formula; space group; system; observed; theory; remark; result
monoclinic MoO3·H2O; P21; NSP calculation; H2MoO4 (phase not stated): density = 3.112 g/cm³; r2SCAN+rVV10; -; "crystallographic density Dx 3.59 g/cm³; cohesive energy of the solid 4.79 eV atom⁻¹"
1T-Sc2CCl2; P-3m1; -; -; r2SCAN+D4; -; "DOS effective mass of electrons mde 2.11 m₀; minimum energy separation to the next conduction band for states near the CBM 2.93 eV; effective electron mass mn* in the direction of lowest mass 0.45 m₀; m*e along the heaviest axis 3.77 m₀; CB to CB+1 separation ΔE at the CBM k-point 3.09 eV; density of states effective mass of holes mdh 4.21 m₀"
triclinic BeBiF7Hg2; P1; -; -; HSE06, on the structure from r2SCAN; -; ε∞ (HSE06) 3.01
monoclinic F6Na3Sc; -; -; -; r2SCAN+rVV10; -; "frequency of the lowest Γ-point optical mode 36 cm⁻¹; top of the phonon spectrum at Γ with the LO–TO correction applied 597 cm⁻¹"
NaCuHfSe3; Cmcm; -; -; r2SCAN+rVV10 with independent particles and HSE06's gap; -; "IPA optical dielectric constant 8.72; maximum theoretical power conversion efficiency (PCE) of a solar absorber layer 500 nm thick 29.2 %; optical absorption coefficient α at 589 nm 4.60 per μm"
cubic Ga8Mo2Ni3; I-43d; -; -; DFT (r2SCAN); -; net spin moment 0.00 μ_B/atom
rhombohedral As2O8Pb3; R-3m; -; -; r2SCAN+rVV10; -; calculated band-gap energy 3.54 eV
tetragonal Al2Pd5Y; I4/mmm; -; -; DFT (r2SCAN); -; root-mean-square Fermi speed ⟨v_F²⟩^(1/2) 6.62 10⁵ m/s
FeOCl-type INZr; -; -; -; DFT (r2SCAN); -; "splitting between the top two valence bands at the VBM 0.24 eV; minimum energy separation to the next conduction band for states near the CBM 1.68 eV; minimum VB1–VB2 splitting over states near the VBM 0.16 eV; electron effective mass averaged in the layer plane from r2SCAN 0.32 m₀"
rhombohedral AsSZr2; R-3m; -; -; r2SCAN+rVV10; -; "crystallographic density Dx 6.36 g/cm³; formation energy with respect to competing phases 161 meV per atom; cohesive energy of the solid 5.99 eV atom⁻¹; N(EF) 0.40 per eV per atom"
orthorhombic C2Si2Y3; Cmmm; -; -; r2SCAN+rVV10, for the best-conducting or the mean polarisation; -; lowest plasmon energy for the most conductive or the average polarisation 14.16 eV
monoclinic C5ErNb4; C2/m; -; -; DFT (r2SCAN); -; cell volume per atom 11.9 Å³/atom
Sr2Pb2Ti3O10; Imm2; -; -; rev-vdW-DF2; -; cell volume per atom 13.0 Å³/atom
triclinic HO3RbTe; P1; -; -; DFT (PBEsol); -; crystallographic density Dx 3.94 g/cm³
rhombohedral Ca2Cl3NNa2; R-3m; -; -; hybrid DFT (HSE06); -; calculated smallest valence-to-conduction band separation at the same k-point 3.31 eV
tetragonal AgRbTe; P4/nmm; -; -; r2SCAN+rVV10; or more; hole effective mass in the heaviest direction 50 m₀
monoclinic In6S7; P21/m; -; -; G0W0@r2SCAN (with r2SCAN's spin-orbit coupling added); -; "calculated direct QP gap (G₀W₀+SOC) 1.07 eV; calculated direct QP gap minus fundamental QP gap (G_0W_0, SOC included) 0.00 eV"
monoclinic K2O7W2; P21/c; -; -; DFT (r2SCAN); without LO-TO splitting; top zone-centre optical mode 917 cm⁻¹
cubic BaSe5Si2; Fd-3m; -; -; r2SCAN+rVV10; -; formation enthalpy -1.03 eV atom⁻¹
orthorhombic AsCaNa; Pnma; -; -; r2SCAN+rVV10; -; "frequency of the lowest Γ-point optical mode 74 cm⁻¹; top of the phonon spectrum at Γ with the LO–TO correction applied 246 cm⁻¹"
hexagonal AlN3Ta2; P63/mmc; -; -; DFT (r2SCAN); -; formation enthalpy -1.37 eV atom⁻¹
tetragonal Cl4Cs2I2Te; I4/mmm; -; -; r2SCAN+rVV10 with independent particles and HSE06's gap, at 589 nm; -; "Δn at 589 nm (for hν < direct Eg) 0.992; n at 589 nm (for ħω < direct Eg) 2.59"
orthorhombic ClIrO2; Cmcm; -; -; DFT (r2SCAN); the magnetic order is undecided; net spin moment 0.07 μ_B/atom
rhombohedral F2LiNa; R3m; -; -; hybrid DFT (HSE06); -; calculated smallest valence-to-conduction band separation at the same k-point 8.58 eV
K2NiF5; P21/c; -; -; r2SCAN+U; -; net spin moment 0.00 μ_B/atom
hexagonal InNbS2; P-6m2; -; -; rev-vdW-DF2; -; net spin moment 0.00 μ_B/atom
Os2B3; P63/mmc; -; -; DFT (r2SCAN); -; "TDDFT absorption depth at 30.4 nm 23.3 nm; TDDFT absorption depth at 58.4 nm 4.8 nm; TD-DFT reflectivity R at λ = 30.4 nm 1.77 %; TD-DFT reflectivity R at λ = 58.4 nm 43.9 %"
cubic Ba2HfO6Sn; Fm-3m; -; -; a calculation of effective masses (r2SCAN on HSE06's structure, without spin-orbit coupling); -; "smallest principal effective mass of holes 2.02 m₀; hole effective mass in the heaviest direction 2.02 m₀; splitting between the top two valence bands at the VBM 0.00 eV; minimum energy separation to the next conduction band for states near the CBM 0.46 eV; minimum VB1–VB2 splitting over states near the VBM 0.00 eV; absolute CBM offset between spin channels 0.00 eV"
hexagonal CsO12S3SbZn; P63; -; -; DFT (r2SCAN); -; "high-frequency dielectric constant 2.73; frequency of the lowest Γ-point optical mode 28 cm⁻¹; top of the phonon spectrum at Γ with the LO–TO correction applied 1266 cm⁻¹; average frequency ω_avg of the polar lattice vibrations 68 cm⁻¹"
rhombohedral CsO6Te2; R-3m; -; -; DFT (r2SCAN); -; "crystallographic density Dx 5.66 g/cm³; formation energy with respect to competing phases -98 meV per atom; cohesive energy of the solid 3.76 eV atom⁻¹"
LiPb3InSe5; Cm; -; -; hybrid DFT (HSE06); -; calculated band-gap energy 0.70 eV
orthorhombic KNO2W; Pmc21; -; -; r2SCAN+rVV10; -; static dielectric constant κ 22.3